Simulation summary

Crystal	Space group	Case	Method	Remark	Result
oxidative addition reaction RhCl(CO)2 + SiH4 → RhH(SiH3)Cl(CO)2 in the gas phase	-	-	PBE0-D3(BJ)//ωB97X-D3(BJ)	the same calculation in ωB97M-V missed its lab check on transition metals' reaction enthalpies	ΔH_r(T = 298 K) -79.0 kJ mol⁻¹
Cl_O in amorphous In-Ga oxide (In:Ga = 3:1)	-	Fermi level at the conduction band minimum, against ½Cl2 and ½O2	HSE06 (relaxed in HSE06)	a learned potential made the glass; not checked against measurements; some sites trap no further electrons	site-to-site variation (standard deviation) of ΔH_f for the defect with charge +1 0.37 eV
bare (100)-oriented germanium surface with asymmetric dimers in a primitive (2×2) pattern	-	B atom (in BCl2; bonded to 2 Cl, and to Ge of the surface) of reacted BCl3 (split into BCl2 (on Ge) and Cl (on Ge)), coverage 0.78 per nm²	r²SCAN ΔSCF on r²SCAN+rVV10 geometries	not checked against measurements; other products may be lower	initial-state term of ΔE_B(B 1s) relative to B attached to 3 Cl in BCl3 gas -1.04 eV
gas-phase reaction TiCl3(NHMe) → TiHCl3 + HN=CH2	-	-	transition-state theory on r²SCAN-D4//PBE0-D3(BJ)	not checked against measurements; the saddle lies below the separated products	log10 of the high-pressure-limit rate constant in s⁻¹ at 200 °C -11.2; log10 of the high-pressure-limit rate constant in s⁻¹ at 300 °C -7.0; log10 of the high-pressure-limit rate constant in s⁻¹ at 400 °C -4.0
O vacancy holding one H in amorphous In-Zn oxide (In:Zn = 1:2)	-	mean over sites	DD-PBE0	a learned potential made the glass; not checked against measurements; leaves out levels buried in the valence band, so may be too shallow; some of its traps are shallow in r2SCAN, and may ionise in a larger cell	occupied Kohn-Sham defect level with respect to the conduction band edge, charge -1 -0.98 eV
breaking of the silicon-silicon bond in SiH2(OH)-SiH2SiH3 (a molecular model of silicon) by HF under aqueous conditions	-	3 further explicit waters, etchant at 1 mol/L, associative path	DLPNO-CCSD(T)/CBS//B3LYP-D4 plus ωB97M-V/SMD solvation	this method missed its lab check; in ωB97M-V/SMD it lies below a neighboring minimum, so is no barrier from that side	ΔG‡ for H transfer via TS3 measured from the separated reactants at 25 °C 63.1 kJ mol⁻¹
gas-phase reaction Ru(OAc)3 → Ru(OAc)2 + OAc	-	-	a collision-limit estimate on r²SCAN-D4//PBE0-D3(BJ)	not checked against measurements	log10 of an upper bound on the high-pressure rate constant in s⁻¹ at 200 °C -15.2; log10 of an upper bound on the high-pressure rate constant in s⁻¹ at 300 °C -9.1; log10 of an upper bound on the high-pressure rate constant in s⁻¹ at 400 °C -4.8
the gas-phase reaction SeH(NCO) → Se + HNCO	-	-	CCSD(T)//PBE0-D3(BJ)	not checked against measurements	298 K reaction enthalpy 89.4 kJ mol⁻¹
4H-SiC	P63mc	interstitial Cu, 4H polytype, charge +1, atom: Si with 4 C at 1.85 to 1.99 Å and 1 Cu at 2.30 Å, 2.3 Å from the defect	r²SCAN	-	net Bader charge on Si in the ground state 2.73 e; Δq_Bader(Si) relative to the pristine bulk -0.04 e
free pair of neutral argon and niobium atoms	-	lowest electronic state found, relative to the separate atoms	scalar-relativistic ωB97M-V	not checked against measurements	V(r = 0.25 Å) 7998.0 eV; V(r = 0.3 Å) 5267.7 eV; V(r = 0.35 Å) 3676.6 eV; V(r = 0.4 Å) 2582.0 eV; V(r = 0.45 Å) 1837.2 eV; V(r = 0.5 Å) 1348.7 eV
HfHNCl(a) → HfNCl(a) + H(a) on HfN(100)-Hf/N	-	-	rev-vdW-DF2	this method missed its lab check; the program warned about an electronic state	barrier height from the adsorbed reactant to the transition state 1.15 eV
F-atom loss on electron ionization of gaseous GaF(OH) (products: Ga(OH)⁺ + F + 2 e⁻)	-	-	r²SCAN-D4//ωB97X-D3(BJ)	not checked against measurements	0 K thermochemical limit for the reaction 12.89 eV
ZrO2	P42/nmc	interstitial Mg	DD-RSH-CAM	a lower state may be missing; this method missed its lab check on levels	ZPL for capture of a valence-band hole (initial charge state +1) 5.83 eV; reorganization energy for hole capture by the q = +1 defect 1.06 eV; average phonon energy ⟨ħω⟩ for hole trapping at a defect of charge +1 70 meV; HR factor S, lower limit (h⁺ capture, charge state +1) 15.0; classical barrier for nonradiative hole capture in charge state +1 5.37 eV; PL band maximum ħω_max for radiative capture of a VBM hole in charge state +1 4.77 eV
the gas-phase dissociative electron attachment e⁻ + RuO3F → RuO3 + F⁻	-	-	B2GP-PLYP-D3(BJ)//ωB97X-D3(BJ)	not checked against measurements	0 K thermochemical limit for the reaction -0.95 eV
adsorbed RhCl(CO) on Al/Rh-terminated RhAl(110)	-	-	RPBE//rev-vdW-DF2	the same calculation in rev-vdW-DF2 missed its lab check	formation energy with Rh(s), CH4(g), H2O(g), HCl(g) and H2(g) as reference species 0.76 eV
an isolated pair of neutral Ba atoms	-	lowest electronic state found, relative to the separate atoms	scalar-relativistic PBE0	not checked against measurements	V(r = 1.4 Å) 93.97 eV; V(r = 1.5 Å) 68.26 eV; V(r = 1.6 Å) 48.84 eV; V(r = 1.8 Å) 25.39 eV; V(r = 2 Å) 12.97 eV; V(r = 2.2 Å) 6.450 eV
polar o-phase (Pca21) HfO2 (011) film with 8 layers of metal ions and vacuum on both sides	-	polar axis c, with 4 H2O taken up on each face per 37 Å² cell	LDA on r²SCAN+rVV10 geometries	the same calculation in r2SCAN+rVV10 missed its lab check; includes the effect of the field from its faces' net charge; rough, as the bare film leaves this phase	adsorption energy per H2O relative to the bare film (negative if favorable) -1.421 eV
first transition state in the aqueous oxidation of the Si-Si bond of Si(SiH3)F2-SiH3 (a cluster model of silicon) by Cl2	-	3 further explicit waters, etchant at 1 mol/L, multistep oxidation; at this point: Si-O forms and H transfer	ωB97M-V/SMD//B3LYP-D4	-	Wiberg bond index (WBI) for the Si-Si bond to the departing group 0.90; charge of the central Si in Knizia's intrinsic atomic orbital scheme 1.18 e; IAO-derived partial atomic charge on the Si being displaced 0.29 e; Si-O Wiberg bond order (forming bond) 0.38
amorphous SiO2 with 4.1 OH/nm²	-	reaction C6H15OSi* + H* → C6H16OSi at a full inhibitor layer of (tert-butyl)(dimethylamino)dimethylsilane (bound by SiMe2(tBu)(NMe2) + H* → SiC6H15* + C2H7N; 2.1 per nm²), 1.45 nm² cell	rev-vdW-DF2//r²SCAN+rVV10	r2SCAN+rVV10 missed its lab check on layers' densities and losses; one patch of a glass that a learned potential made; the slab has a lower form	reaction energy after desorption of the gaseous product 2.22 eV
Pca2₁ HfO2 with Ba on 3.12% and Nb on 6.25% of the cation sites	-	stress-free, one quasi-random Hf29Nb2BaO64 cell	r²SCAN+rVV10	not checked against measurements	average high-frequency dielectric constant ε_∞ 4.85
gaseous Ta(NtBu)Br3⁻	-	doublet, anion of: tribromo(tert-butylimido)tantalum	ωB97X-D3(BJ)	-	widest angle at tantalum between Ta–Br and Ta–N bonds 113 degrees
the gas-phase dissociation IrF2Cl2⁻ → IrFCl2⁻ + F	-	-	ωB97M-V//ωB97X-D3(BJ)	not checked against measurements	reaction energy for dissociation at 0 K 4.49 eV
Co(EtCp)2 adsorbed on Al/Co-terminated CoAl(110)	-	-	rev-vdW-DF2	this method missed its lab check	adsorption energy E_ads (negative = bound) -1.73 eV; formation energy with Co(s), CH4(g) and H2(g) as reference states 12.81 eV
bond scission of adsorbed SiH2I2 that gives SiH2I* and I* on molybdenum (111)	-	-	optB88-vdW//rev-vdW-DF2	the same calculation in rev-vdW-DF2 missed its lab check; it probably has a faster way to split; no saddle, as the path falls straight to the products; a reactant or product has no intact minimum; further bonds break past the saddle	energy of the highest point on the proposed path relative to the adsorbed reactant 0.27 eV; E_max of the proposed path vs. gas-phase reactant -1.06 eV
otherwise H-covered Si(001)-2×1 with rebonded SB steps	-	reaction SiH3CH3(g) → SiH2CH3* + H* (dissociative adsorption) at two neighbouring rebonded atoms at a step's foot (bare Ge and bare Ge), 4.73 nm² cell	RPBE//r²SCAN+rVV10	r2SCAN+rVV10 missed its lab check on barriers	activation barrier relative to the adsorbed state 0.18 eV; saddle-point energy relative to the separated reactants 0.20 eV; activation energy of the reverse reaction 1.60 eV
GaN with 4.17% cation-site Sb doping in the layered-hexagonal (h-BN-type) phase, layers held planar	-	stress-free, one quasi-random Ga46Sb2N48 cell	r²SCAN+rVV10	-	mean Bader charge on Ga atoms 1.69 e; mean Bader charge on Sb atoms 1.62 e; mean Bader charge on N atoms -1.69 e
bare AlN(10-10)	-	Cl atom (bonded to Al of the surface) of reacted BCl3 (split into BCl2 (on Al and N) and Cl (on Al)), coverage 1.08 per nm²	HSE06 ΔSCF on r²SCAN+rVV10 geometries	its lab check passed, but had no case like this; other products may be lower	Cl 2p3/2 core-level binding energy (CLBE, from the surface's pre-adsorption vacuum level, aligned to one measured peak) 202.88 eV
amorphous In-Ga-Zn oxide (In:Ga:Zn = 2:1:2)	-	O atom (neighbours Zn at 1.98 Å (which has 4 O), In at 2.05 Å (4 O), Zn at 2.10 Å (4 O), In at 2.12 Å (6 O)), defect-free, quenched sample 2, 1 eV broadening, energy scale calibrated to ZnO's measured peak	r²SCAN with a full core hole	such values missed their lab check; a learned potential made the glass	O K-edge absorption onset at a cross section of 0.25 Mb 531.51 eV; normalized first moment of the O K-edge XAS spectrum over 528–548 eV 538.86 eV; energy position of peak 1 of 2 in the O K-edge X-ray absorption near-edge structure 533.7 eV; O K-edge XAS peak position (peak 2 of 2) 540.3 eV
zinc blende aluminum phosphide	F-43m	In(Al), neutral	r²SCAN	-	In–P distance to the 4 nearest P neighbors 2.52 Å; force constant k of the In–P stretch (4 nearest P atoms) 6.4 eV/Å²
reaction Ru(C6H6)(chd)* + O* → Ru(cyclo[CH2CHCHCHCHCH])(C6H6)* + OH* on Ru(0001)	-	chd: 1,3-cyclohexadiene	harmonic transition-state theory on RPBE//rev-vdW-DF2	-	log10 of the forward rate coefficient in s⁻¹ per surface site at 200 °C, for unit coverages of the reactants -4.4; log10 of the forward rate coefficient in s⁻¹ per surface site at 300 °C, for unit coverages of the reactants -1.4; log10 of the forward rate coefficient in s⁻¹ per surface site at 400 °C, for unit coverages of the reactants 0.8; 300 °C reverse rate constant per site at unit coverages, log10(k/s⁻¹) -4.6
amorphous Ta2O5 with 4.7 OH/nm²	-	reaction O-H* + Hf(MeCp)2Me(OMe) → O-Hf(MeCp)2Me* + MeOH (Hf(MeCp)2Me(OMe) = methoxo(methyl)bis(methylcyclopentadienyl)hafnium), 1.27 nm² cell, gas at 10 Pa	transition-state theory on optB88-vdW//r²SCAN+rVV10	r2SCAN+rVV10 missed its lab check on sticking probabilities; one patch of a glass that a learned potential made; the adsorbed molecule has a nearly broken bond; the slab has a lower form; with estimated vibrations	log10 of the net rate per site in s⁻¹ at 150 °C, for this reaction in the absence of competing ones 4.0; log10 of the net rate per site in s⁻¹ at 250 °C, for this reaction in the absence of competing ones 4.1; log10 of the net rate per site in s⁻¹ at 350 °C, for this reaction in the absence of competing ones 4.0; log10 of the net rate per site in s⁻¹ at 450 °C, for this reaction in the absence of competing ones 3.7
lone titanium atom on a free-standing one-layer InSe membrane with one missing Se atom in the top face	-	at its deepest site	r²SCAN+rVV10	a lower state that displaces an atom of the sheet isn't counted	out-of-plane position relative to the sheet center plane -0.10 Å; net Bader charge of Ti 1.11 e; Hirshfeld magnetic moment of Ti 0.00 μ_B; net spin moment 0 μ_B; nearest-neighbor Ti–In distance 2.72 Å; nearest-neighbor Ti–Se distance 2.72 Å